| Compound | Symmetry | System | Theory | Remark | Result |
|---|---|---|---|---|---|
| Cd₂Mn₃O₈ | No. 12 | (1 0 0) facet | r2SCAN | on (100), C next to Cd, H to O | energy of dissociatively adsorbed CH₄ with adjacent fragments, using the r²SCAN functional 0.25 eV |
| WGeAs | No. 12 | (0 0 1) facet | r2SCAN | - | work function 5.14 eV |
| orthorhombic Y₂Mo₃O₁₂ | No. 60 | - | r2SCAN | - | depth of the electron polaron state below the conduction band minimum 1.91 eV; stabilization energy due to electron self-trapping 0.74 eV |
| InSbSe | No. 6 | - | HSE06 | - | computed direct gap Eg^dir 1.66 eV; computed SOC-corrected band gap 1.30 eV |
| Y₈MnSc₇O₂₄ | No. 2 | (0 2 1) facet | r2SCAN | - | surface energy 1.35 J/m² |
| CuInSnSe₄ | No. 82 | (1 0 3) facet | r2SCAN | may be polar | surface energy 0.48 J/m² |
| Mg₆Bi₂PN | No. 225 | - | HSE06 | - | computed direct gap Eg^dir 0.97 eV; computed SOC-corrected band gap 0.55 eV |
| Bi₂O₂Se | No. 139 | - | r²SCAN+rVV10 | - | elongation of the Wulff shape 1; particle flatness (Wulff model) 1.07; proportion of the equilibrium particle surface occupied by the dominant facet type 31 %; mean specific surface energy of the Wulff polyhedron 0.676 J/m²; formation energy ΔEf for a 5 nm crystallite -1.020 eV atom⁻¹; Wadell sphericity of the Wulff polyhedron 0.97 |
| PtSnS | No. 198 | - | r2SCAN | - | V/N 19.5 A^3/atom |
| claudetite II (As2O3) | P21/c | - | r²SCAN+U | - | magnetic moment per atom 0.00 μB per atom |
| ordered Hf₂In₂.₅Al₀.₅ | No. 12 | spin-paired calculation | r²SCAN+rVV10 | - | computed energy band gap 0.00 eV |
| Rb₂₄SrCd₇I₄₀ | No. 119 | - | HSEsol | - | computed energy band gap 3.56 eV |
| Ge2BP | I-42d | - | r2SCAN | - | V/N 16.8 A^3/atom |
| ZnBe₃Se₄ | No. 215 | start: r²SCAN | GW (G0W0@r²SCAN) | - | computed energy band gap 4.22 eV |
| luzonite-type Ga₀.₇₅Al₀.₂₅As | - | - | r2SCAN | - | ε_elec from r2SCAN 10.59 |
| Chevrel phase LiMo₆S₈ | - | (101̄1) facet | r2SCAN | - | surface energy 0.43 J/m² |
| Ag3CuS2 | I41/a | (100) surface | r2SCAN | - | ionization energy 5.25 eV |
| V₆Fe₇ | No. 166 | single rhenium impurity atom | r2SCAN | - | dilute heat of solution of Re -0.27 eV; ΔH_sol(Re) at saturation 0.80 eV; volume change per Re solute atom 1.6 Å3 |
| SrPt₃Cu₂ | No. 191 | (202̄1) facet | r2SCAN | - | work function 4.04 eV |
| CuAl2-type Zr₂Ni | - | (2 1 1) facet, spin-paired calculation | r2SCAN | - | work function 3.91 eV |
| Fe2Co5 | C2/m | (401) surface, slab: large | r2SCAN | - | adsorption energy E_ads of O at the r2SCAN level -0.789 eV |
| Zr₅Ge₃ | No. 193 | - | a learned potential, on slabs that it relaxed and DFT didn't | - | area-weighted surface energy of the Wulff shape (MLIP-relaxed slabs, no DFT relaxation) 2.10 J/m²; surface area share of the dominant form in the equilibrium morphology (slabs relaxed by ML potential, not DFT) 31 %; Wulff shape flatness (MLIP-relaxed slabs, no DFT relaxation) 1.12; elongation of the Wulff construction from slabs optimized with a machine learning interatomic potential but not with DFT 1; equilibrium morphology sphericity (slabs optimised by ML potential, not by DFT) 0.97 |
| Hg₈Cd₇PdO₁₆ | No. 12 | (0 1 0) facet | PBEsol | - | surface energy 0.52 J/m² |
| Hf₂₀V₂₀C₃₀F | No. 12 | spin-paired calculation | r2SCAN | - | V/N 12.0 A^3/atom |
| alpha-Bi₂Te₃ | - | - | HSE06 with spin-orbit coupling | - | HSE06+SOC band gap 0.15 eV; signed inversion gap at the HSE06 level (positive if normal, negative if inverted) -0.56 eV |
| ordered MoTe₁.₅Se₀.₅ | No. 156 | - | a fit to the RPA's screening (on r²SCAN's bands) | - | range-separation parameter 1.31 Å⁻¹ |
| CaPd₃ | No. 221 | neutral vacant palladium site | r²SCAN with the RPA's correction | - | RPA-corrected palladium vacancy formation energy 1.12 eV |
| TiFe₅ | No. 65 | (0 4 1) facet | r2SCAN | - | work function 3.86 eV |
| NbPtGe | No. 62 | neutral vacant niobium site | r2SCAN | - | change in total supercell magnetisation on introducing a vacancy 0.00 Bohr magnetons |
| Sc₃SbS | No. 15 | (1 0 1) facet | r²SCAN+rVV10 | - | surface energy 0.98 J/m² |
| Ca₃Pd₂ | No. 148 | (0001) facet | r²SCAN+rVV10 | - | work function 2.81 eV |
| LaZnGeO | No. 129 | neutral vacant oxygen site, O-rich | r2SCAN | - | E_form 4.72 eV |